According to r²SCAN, a Ga atom (neighbours O at 1.82, 1.82, 1.89 and 2.02 Å; nearest metal Zn at 2.84 Å; 4.64 Å from the defect) at an O vacancy holding one H (charge 0; as H on metal; the missing O was bonded to 2 Ga and 1 Zn; nearest metals Ga at 1.8 Å, Ga at 2.1 Å, Zn at 2.4 Å, Ga at 3.6 Å and Ga at 3.6 Å) in a-GaZnO (Ga:Zn = 2:1) (remark: a learned potential made the glass; it may ionize in a larger cell; this form is never the stable one in HSE06) has a net s spin on the atom (in its PAW sphere) of 0.010 electrons, a net p spin on the atom (in its PAW sphere) of 0.004 electrons and a net d spin on the atom (in its PAW sphere) of 0.000 electrons.

At the r²SCAN level, a Zn atom (bonded to 4 O; 3.62 Å from the defect) at an O vacancy holding one H (charge +1; as H on metal; the missing O was bonded to 2 In and 2 Ga; nearest metals Ga at 1.9 Å, In at 2.2 Å, Ga at 2.6 Å, In at 2.8 Å and In at 3.5 Å) in amorphous InGaZnO4 (cooled at 270 K/ps) (remark: such values missed their lab check; a learned potential made the glass) shows a quadrupole coupling C_Q of ⁶⁷Zn of 14.1 MHz and a field-gradient asymmetry η of 0.57.